Simulation summary

Q: What does harmonic transition-state theory on RPBE//rev-vdW-DF2 give for the reaction SiCl3OC(CH3)(CHC(CH3)(O))* → acac* + SiCl3* on Ni/Si-terminated NiSi(010) (axes b < a < c) (acac: acetylacetonate) (remark: a lower, chelated state may have been missed; the path may rise further; may include a sideways shift of the top layer, which this method favours; only an estimate, as no saddle converged)?
A: The log10 k_f(200 °C) in s⁻¹ is 7.3, the log10 k_f(300 °C) in s⁻¹ is 8.2 and the log10 k_f(400 °C) in s⁻¹ is 8.9.

Task: estimate the harmonic transition-state theory on RPBE//rev-vdW-DF2 result for the CuAl2(001) surface reaction Al(CH3)2Cl* → Al(CH3)2* + Cl* (θ phase, Al-terminated slab, 6.8 at./nm² of preadsorbed I) (1.46 nm² cell) (remark: the saddle has no imaginary mode on a rigid slab; the surface itself rearranges; may be too fast, as any rise to the separated fragments isn't counted).
Answer: log10 k_f(200 °C) in s⁻¹ -3.6, log10 k_f(300 °C) in s⁻¹ -1.0 and log10 k_f(400 °C) in s⁻¹ 0.9

Q: What does harmonic transition-state theory on r2SCAN+rVV10//rev-vdW-DF2 give for Al(CH2CHCH2)(C2H5)(ads) → Al(C2H5)(ads) + CH2CHCH2(ads) on NiAl(100) with Al termination (remark: the same calculation in rev-vdW-DF2 missed its lab check on barriers)?
A: The log10 k_f(200 °C) in s⁻¹ is 9.6, the log10 k_f(300 °C) in s⁻¹ is 10.2, the log10 k_f(400 °C) in s⁻¹ is 10.5 and the base-10 logarithm of the per-site reverse rate constant in s⁻¹ at 300 °C and unit coverages is 4.1.

Q: What does harmonic transition-state theory on optB88-vdW//rev-vdW-DF2 give for the surface reaction NH2(ads) + O(ads) → NH(ads) + OH(ads) on Ir(100) (remark: the same calculation in rev-vdW-DF2 missed its lab check on barriers; a lower minimum lies just before the saddle)?
A: The log10(k_f/s⁻¹) at 200 °C, per site at unit coverages is 10.1, the log10(k_f/s⁻¹) at 300 °C, per site at unit coverages is 10.5 and the log10(k_f/s⁻¹) at 400 °C, per site at unit coverages is 10.8.

Q: What does harmonic transition-state theory on rev-vdW-DF2 give for the reaction MoCp(CO)2(NO)* → MoCp(CO)2* + NO* on Mo(321) precovered with 1.8 (Cp) per nm² (1.67 nm² cell) (remark: this method missed its lab check on clean surfaces' barriers; an adsorbed state may be short-lived; the saddle has no imaginary mode on a rigid slab; may be too fast, as any rise to the separated fragments isn't counted)?
A: The log10 k_f(200 °C) in s⁻¹ is 1.7, the log10 k_f(300 °C) in s⁻¹ is 3.6 and the log10 k_f(400 °C) in s⁻¹ is 5.0.

Q: What does harmonic transition-state theory on optB88-vdW//rev-vdW-DF2 give for loss of one F atom from adsorbed Al(CH3)F2 to the surface, forming Al(CH3)F* and F*, on Al-terminated Ni2Al3(10-11) (remark: the same calculation in rev-vdW-DF2 missed its lab check on barriers)?
A: The log10 k_f(200 °C) in s⁻¹ is 7.7, the log10 k_f(300 °C) in s⁻¹ is 8.6, the log10 k_f(400 °C) in s⁻¹ is 9.3, the base-10 logarithm of the per-site reverse rate constant in s⁻¹ at 300 °C and unit coverages is 12.2 and the log10 of the reactive uptake coefficient per gas-surface collision at T = 300 °C is 0.0.

Task: estimate the harmonic transition-state theory on r2SCAN+rVV10//rev-vdW-DF2 result for the loss of one H atom from adsorbed H2O to the Ru(0001) surface, leaving OH* and H*, at a C2H5 precoverage of 5.9 per nm² (1.02 nm² cell) (remark: the same calculation in rev-vdW-DF2 missed its lab check on clean surfaces' barriers).
Answer: log10 k_f(200 °C) in s⁻¹ 6.3, log10 k_f(300 °C) in s⁻¹ 7.1, log10 k_f(400 °C) in s⁻¹ 7.6, base-10 logarithm of the per-site reverse rate constant in s⁻¹ at 300 °C and unit coverages 3.6 and log10 γ (reaction probability per gas-phase collision with the surface, no blocking by the layer, 300 °C) -5.0

Q: What does harmonic transition-state theory on RPBE//rev-vdW-DF2 give for the reaction Ru(C6H6)(chd)* → Ru(cyclo[CCHCHCHCHCH])(chd)* + H* on Al-terminated RuAl(100) precovered with 6.2 CH3 per nm² (1.61 nm² cell, chd: 1,3-cyclohexadiene) (remark: the barrier may be too high, as the path starts above the reactants' lowest state; may be too fast, as any rise to the separated fragments isn't counted; the reactant is unbound in this method, so this means little)?
A: The log10 k_f(200 °C) in s⁻¹ is -23.3, the log10 k_f(300 °C) in s⁻¹ is -17.1 and the log10 k_f(400 °C) in s⁻¹ is -12.7.

Task: estimate the harmonic transition-state theory on rev-vdW-DF2 result for the reaction HCl* → Cl* + H* on Si-terminated TaSi2(10-12) precovered with 5.9 Si per nm² (1.53 nm² cell) (remark: this method missed its lab check on clean surfaces' barriers; the search may have missed a lower arrangement of the layer).
Answer: log10 k_f(200 °C) in s⁻¹ 11.0, log10 k_f(300 °C) in s⁻¹ 11.1, log10 k_f(400 °C) in s⁻¹ 11.1, base-10 logarithm of the per-site reverse rate constant in s⁻¹ at 300 °C and unit coverages 2.1 and log10 of the reactive uptake coefficient per gas-surface collision at T = 300 °C -0.6

Q: What does harmonic transition-state theory on r2SCAN+rVV10//rev-vdW-DF2 give for the fragmentation Ta(CH3)3(NH2)Cl2(a) → Ta(CH3)3Cl2(a) + NH2(a) on (10-11)-oriented ε-TaN with nitrogen termination (remark: the same calculation in rev-vdW-DF2 missed its lab check on barriers; a bond is so stretched that an adsorbate may be little more than its pieces; a pose with a barely broken bond is lower; the barrier may be too low, as DFT didn't follow the whole path)?
A: The log10 k_f(200 °C) in s⁻¹ is 11.9, the log10 k_f(300 °C) in s⁻¹ is 12.1 and the log10 k_f(400 °C) in s⁻¹ is 12.3.

Task: estimate the harmonic transition-state theory on r2SCAN+rVV10//rev-vdW-DF2 result for the surface reaction cyclo[CH(SiCl3)CHCHCHCH]* -> cyclo[CH(SiCl2)CHCHCHCH]* + Cl* on the (110) face of tetragonal MoSi2, Mo/Si-terminated (remark: the same calculation in rev-vdW-DF2 missed its lab check on barriers; the barrier may be far too high, as the path may not begin at the reactant's lowest pose; DFT didn't follow the whole path; the saddle is mainly another motion than the bond's breaking).
Answer: log10 k_f(200 °C) in s⁻¹ 5.1, log10 k_f(300 °C) in s⁻¹ 6.3, log10 k_f(400 °C) in s⁻¹ 7.2, base-10 logarithm of the per-site reverse rate constant in s⁻¹ at 300 °C and unit coverages -5.8 and log10 of the reactive uptake coefficient per gas-surface collision at T = 300 °C 0.0

Task: estimate the harmonic transition-state theory on r2SCAN+rVV10//rev-vdW-DF2 result for the bond scission of adsorbed CHCC(O)CHCHCC that gives CHCCCHCHCC* and O* on rhodium (100) (remark: the same calculation in rev-vdW-DF2 missed its lab check on barriers).
Answer: log10 k_f(200 °C) in s⁻¹ -0.2, log10 k_f(300 °C) in s⁻¹ 2.1, log10 k_f(400 °C) in s⁻¹ 3.7 and base-10 logarithm of the per-site reverse rate constant in s⁻¹ at 300 °C and unit coverages -2.0